First-principles data

1. alpha-quartz SiO2 (space group P3221), P on Si's site next to Sn on Si's site, net spin 1 μB at charge 0 and 0 μB at charge -1, in a metastable form at charge 0: HSE06 (remark: one vibration describes it poorly; such values missed their lab check) Huang Rhys factor (charge 0, from the geometry of charge -1) 54, effective phonon energy (charge 0, along the 0/-1 configuration coordinate) 26 meV, Huang Rhys factor (charge -1, from the geometry of charge 0) 63, effective phonon energy (charge -1, along the 0/-1 configuration coordinate) 24 meV, emission width at 0 K (electron capture at charge 0) 0.54 eV, emission width at 0 K (hole capture at charge -1) 0.53 eV
2. the reaction MoOCl3* + Al* → MoOCl2* + AlCl* on Mo(110) precovered with 14.3 Al per nm², 1.12 nm² cell: harmonic transition-state theory on rev-vdW-DF2 (remark: this method missed its lab check on clean surfaces' barriers; it may split as it lands; may be too fast, as any rise to the separated fragments isn't counted) log10 of the forward rate constant in s⁻¹ (200 °C, per site at unit coverages) 5.8, log10 of the forward rate constant in s⁻¹ (300 °C, per site at unit coverages) 7.1, log10 of the forward rate constant in s⁻¹ (400 °C, per site at unit coverages) 8.1
3. Mn interstitial in carbon-doped oxide (SiCOH) with CH3:Si = 2:3, Fermi level at mid-gap: PBEsol on r²SCAN geometries (remark: not checked against measurements; the glass is a bond-switching model; a higher charge may be more stable; no lower charge was tried) most stable charge state 0.00 e
4. ferroelectric orthorhombic hafnium dioxide, silicon at the hafnium position complexed with zirconium at the hafnium position, charge +1, spin 1/2, about C1 symmetry, nucleus: O with 1 Si at 1.87 Å and 2 Hf at 2.10 to 2.23 Å, 2.22 Å from the atom with the most spin: r²SCAN on HSE06 geometries (remark: the electron may be partly the host's own; in a test radical the isotropic part was over 25% off the all-electron value) isotropic ¹⁷O hyperfine coupling a -62.7 MHz, axial ¹⁷O hyperfine coupling b (A∥ = a + 2b) -45.9 MHz
5. phosphorus-doped oxide (PSG) with 1 P per 8 Si (Si<sub>32</sub>P<sub>4</sub>O<sub>74</sub> cell), reaction P-O + CH3OH → P-OCH3 + H-O of one molecule with one P-O bond, at one 1.56 Å bond picked as typical, with the attacked P bonded to 4 O, and the leaving O to 1 P and 1 Si at an angle of 124° to the bond: r²SCAN+rVV10 (remark: the glass is a bond-switching model; the search may have missed a lower form) calculated gap of the cell at Γ (in the product) 5.90 eV
6. the aqueous cleavage of the Si-O bond of Si(OH)3-OSiH3 (a cluster model of SiO2) by OH⁻, 6 further explicit waters, etchant at 1 mol/L, associative path: LC-ωPBE-D3(BJ)/SMD//B3LYP-D4 (remark: this method missed its lab check; the change with temperature is unreliable) log10 of the Eyring rate per bond in s⁻¹ (80 °C, 1 mol/L of etchant) 3.8
7. splitting of surface-bound CH<sub>3</sub>CH(CH<sub>3</sub>)N into surface-bound CH<sub>3</sub>C(CH<sub>3</sub>)N and one hydrogen adatom on the nickel/silicon-terminated (010) face of NiSi (b the shortest axis, c the longest): rev-vdW-DF2 (remark: not checked against measurements) reaction energy (each species adsorbed separately) 0.19 eV
8. a single Ta adatom on bare β-Si3N4(0001): transition-state theory on HSE06//r²SCAN+rVV10 with r²SCAN+rVV10's prefactor (remark: the same calculation in r2SCAN+rVV10 missed its lab check on barriers; the surface is metastable, as it has a lower form) rate per path of hopping in the easiest direction (25 °C) 5.9e-44 s⁻¹, rate per path of hopping in the easiest direction (100 °C) 9.9e-33 s⁻¹, rate per path of hopping in the easiest direction (250 °C) 6.2e-20 s⁻¹, rate per path of hopping in the easiest direction (400 °C) 7.7e-13 s⁻¹
9. amorphous silicon oxycarbide with 9% C and no H (modelled as Si42C10O64), reaction Si-C + CH3OH → Si-OCH3 + H-C of one molecule with one Si-C bond, at one 1.93 Å bond picked as typical, with the attacked Si bonded to 2 O and 2 C, and the leaving C to 4 Si at angles of 109°, 113° and 117° to the bond: r²SCAN+rVV10 (remark: not checked against measurements; the glass is a bond-switching model; other bonds change too) energy of the molecule beside the bond before it reacts (relative to the free gas and the empty glass) -0.85 eV
10. GaAs (gallium(III) arsenide), palladium at the gallium position, charge -1, spin 1, about C3v symmetry, nucleus: As with 4 Ga at 2.45 to 2.47 Å, 6.18 Å from the atom with the most spin, mean of 6 alike: PBEsol on HSE06 geometries (remark: the ground state is unsure; sensitive to the k-mesh; the isotropic part lacks core polarization; in a test radical the isotropic part was over 25% off the all-electron value) isotropic ⁷⁵As hyperfine coupling a 20.2 MHz, axial ⁷⁵As hyperfine coupling b (A∥ = a + 2b) 6.69 MHz
11. oxygen interstitial (O_i) in a-In-Ga-Zn-O with In:Ga:Zn = 2:1:3, mean over sites: HISS + transition-state theory with r²SCAN prefactors (remark: a learned potential made the glass; not checked against measurements; it may sooner change its charge at most sites; a lower hop is often missed) log10 of the lowest-barrier hop's rate per second (charge 0, the O-O bond passes to another pair of O, at 100 °C) -11.7, log10 of the lowest-barrier hop's rate per second (charge 0, the O-O bond passes to another pair of O, at 250 °C) -4.5, log10 of the lowest-barrier hop's rate per second (charge 0, the O-O bond passes to another pair of O, at 400 °C) -0.5
12. P at the Σ13 (510)[001] symmetric tilt grain boundary in fcc Cu, substituting for Cu 1.2 Å from the boundary plane, one solute atom per 0.98 nm²: r2SCAN (remark: this method missed its lab check) segregation energy from a substitutional site in bulk Cu (negative if bound) -0.81 eV